First-principles data

Formula & Space group & Case & Method & Remark & Result \\
\hline
rutile tin dioxide & P4$_{2}$/mnm & substitutional iron on the tin site (FeSn), charge state +1, 3 unpaired electrons, free-carrier scattering neglected, defect concentration 1 × 10²⁰ cm⁻³, directionally averaged & HSE06 (partly with r2SCAN force constants) + T-matrix and Boltzmann transport & the same calculation in r2SCAN missed its lab check on dopants that give free carriers; the defect's scattering is probably a little low; leaves out scattering by the defect's spin or reorientation; the change in the bonds probably reaches beyond the atoms calculated & decrease in the lattice contribution to the thermal conductivity at 300 K 20 %; additional thermal resistivity at 300 K 5.3 m K/kW \\
gaseous Al2(C4H7O3)2(Me)4 (C4H7O3 has SMILES COC(=O)C(C)[O-]) & - & from the crystal with space group P21/c, 2 formula units per primitive cell, hypothetical packing copied from the Ga analogue & rev-vdW-DF2 & - & dipole moment 0.00 D; lowest harmonic frequency 27 cm^-1; Al-O bond length (avg.) 1.917 angstrom; Al-C bond length (avg.) 1.979 angstrom \\
a-In-Ga-O (cation ratio In:Ga = 1:1) & - & O atom (bonded to 1 In and 3 Ga at 1.90 to 2.16 Å), sample 3, generated by quenching, no defect introduced & HSE06 on r2SCAN geometries & such values missed their lab check; a learned potential made the glass & NQCC C_Q for ¹⁷O 2.11 MHz \\
an adlayer of CH3O on Si-terminated MnP-type RhSi(011) (axes b < a < c) & - & 1.58 nm² cell & rev-vdW-DF2 & the surface itself rearranges & work function for an areal density of 6.3 adsorbates per nm² 4.08 eV; Bader net charge per adsorbed species (mean) at 6.3/nm² -0.79 e; work function for an areal density of 7.6 adsorbates per nm² 3.70 eV; Bader net charge per adsorbed species (mean) at 7.6/nm² -0.79 e; work function for an areal density of 8.8 adsorbates per nm² 3.51 eV; Bader net charge per adsorbed species (mean) at 8.8/nm² -0.79 e \\